Simulation summary

SrCaAg2O4 (P-1)
functional: SevenNet-l3i5 (machine-learned potential)
formation energy per atom: -1.51 eV/atom